Task: estimate the r2SCAN+rVV10 result for the removal of one surface atom as NO(g) on initially bare cubic TaN(100), after replacing 7.8 N per nm² by 2 O each (0.77 nm² cell) (remark: not checked against measurements; a rebuilt layer, which a real surface needn't reach; an upper bound; r2SCAN+rVV10's magnetism here may be an artefact; the slab may be too thin; the starting surface has a lower form).
Answer: E_rem, lowest value among the sites found, any ligands sourced from the surface 9.40 eV

Q: What does r2SCAN+rVV10 give for the removal of one surface atom as InF3(g) on originally adsorbate-free amorphous InGaZnO4 following oxygen-to-fluorine exchange (3.4 O removed per nm², 2 F added per O removed) (1.16 nm² cell) (remark: not checked against measurements; a rebuilt layer, which a real surface needn't reach; an upper bound; one patch of a glass that a learned potential made)?
A: The E_rem, lowest value among the sites found, any ligands sourced from the surface is 5.17 eV.

Q: What does RPBE//r2SCAN+rVV10 give for the removal of one surface atom as Pd(g) on initially clean Pd(111) after adsorption of 11.4 F atoms per nm² (0.79 nm² cell) (remark: not checked against measurements; a rebuilt layer, which a real surface needn't reach; an upper bound; its electronic state is in doubt; r2SCAN+rVV10's magnetism here may be an artefact)?
A: The E_rem, lowest value among the sites found, any ligands sourced from the surface is 2.91 eV.

Q: What does RPBE//r2SCAN+rVV10 give for the removal of one surface atom as SiF2(g) on initially bare Si(111), with adatoms and rest atoms (2×2), after adsorbing 7.8 HF per nm² (1.53 nm² cell) (remark: not checked against measurements; a rebuilt layer, which a real surface needn't reach; an upper bound)?
A: The E_rem, lowest value among the sites found, any ligands sourced from the surface is 0.83 eV.